Computed values

1. clean Si(001)-2×1 with rebonded SB steps, reaction Si3H8(g) → SiH(SiH3)2* + H* (dissociative adsorption) at two neighbouring rebonded atoms at a step's foot (bare Si and bare Si), 4.73 nm² cell: r2SCAN+rVV10 (remark: not checked against measurements; other bonds change too; the steps were kept buckled, though a level form with spins is lower in some methods) pre-reaction adsorption energy, negative when bound -0.86 eV